compound & symmetry & functional & remark & bulk modulus K [GPa] \\
\hline
Fe5Co4Pt & P4/mmm & EAM (force field) & doubtful: it relaxed to a cell whose proportions differ from the given one's by over 8% & 204 \\